Simulation summary

With r2SCAN, we obtain for RuRh2Al8 (Immm) an E_form of -0.7 eV per atom.

Calculations on Ir₂La₆Te₃Se (C2/m) with r2SCAN+rVV10 yield an E_form of -1.6 eV per atom.

Calculations on C₁₇H₁₇NO₅ (P1̄) with r2SCAN+rVV10 yield an E_form of -0.3 eV per atom.

Calculations on Cu₃ZrSc (C2/m) with r2SCAN yield an E_form of -0.1 eV per atom.

Calculations on SnAlS₂ (R3̄m) with r2SCAN yield an E_form of -0.8 eV per atom.

Calculations on Ce₂AsTe₃ (P4̄m2) with r2SCAN+rVV10 yield an E_form of -1.5 eV per atom.

Calculations on Ga₂SrO₄ (Ama2) with r2SCAN yield an E_form of -2.4 eV per atom.

Calculations on GaSrSi (P6₃/mmc) with r2SCAN yield an E_form of -0.6 eV per atom.

With r2SCAN, we obtain for HfCrNa₂S₄ (P2/m) an E_form of -1.5 eV per atom.

With r2SCAN+rVV10, we obtain for Fr₄Br₃Cl (Pm3̄m) an E_form of -2.0 eV per atom.

With r2SCAN+rVV10, we obtain for Bi₄ScPaSr₂ (P2/m) an E_form of -0.8 eV per atom.

With r2SCAN, we obtain for MoCrB2 (I41md) an E_form of -0.4 eV per atom.